Compound; Space group; Functional; Remark; Average electron effective mass [m₀]
cubic CaSr3Se4; Pm-3m; DFT-PBEsol; -; 0.37
tetragonal PbCaCl4; P4/mmm; r²SCAN-L; -; 0.46
tetragonal KCs3Te2; P-4m2; DFT-PBEsol; -; 0.32
RbCs2TeH; P4/mmm; mBJ; -; 0.51
Ga2AlAsSe2S; Cm; TASK; -; 0.18
Ca4Zr3PbO12; Im-3m; BEEF-vdW; -; 0.37
NaVI3; P63/mmc; DFT (r2SCAN); not the ground state; 1.45
rhombohedral AlGa2BAs4; R3m; DFT (r2SCAN); -; 0.11
trigonal AlLiCs2H6; P-3m1; DFT (r2SCAN); -; 0.44
TlGeGaF6; P3; DFT (r2SCAN); -; 1.07
orthorhombic Al2GaP2Sb; Imm2; DFT (r2SCAN); -; 0.20
trigonal Hg2Pb2Se3Te; P3m1; r²SCAN+rVV10; -; 0.17
LaLuCu2O2S2; P4mm; r²SCAN+D3(BJ)-ATM; -; 0.36
monoclinic InAlSi2O7; C2; AM05; -; 0.43
hexagonal AlNaO2; P63/mmc; DFT (LDA); -; 0.35
tetragonal Sc2CdO4; P-42m; DFT-PBEsol; -; 0.47
tetragonal BaLi2Se2; I4/mmm; PBEsol+D3; -; 0.41
tetragonal Al4PAsSb2; I-4; DFT (LDA); doubtful; 0.33
monoclinic SnZrHfS6; Cm; r²SCAN+D3(BJ); -; 0.60
tetragonal ScLi2BO4; I-4; optPBE-vdW; -; 1.28
W2S3Te; Pm; rVV10; doubtful; 0.57
trigonal Ca3Se2Te; P-3m1; N12; -; 0.37
orthorhombic Bi3Mg4Sr2Sb; Amm2; r²SCAN+rVV10; doubtful; 0.29
FrK3F4; Cmmm; DFT-PBEsol; -; 0.45
monoclinic Zn3PbS2Se2; Pm; DFT-PBEsol; doubtful; 0.19
monoclinic HgCdC4N4Se2S2; C2; DFT-PBEsol; -; 1.38
tetragonal OsBeGe; I4mm; N12; -; 0.51
triclinic P2S3; P-1; DFT (LDA); -; 0.98
CsAuMnTe2; Cmme; DFT (r2SCAN); "not the ground state; doubtful"; 0.89
orthorhombic PdTl2ClBr3; Amm2; SCAN+rVV10; -; 0.68
rhombohedral WZn2MgO6; R3; AM05; -; 1.37
NaAsTe2; R3m; DFT (LDA); -; 0.11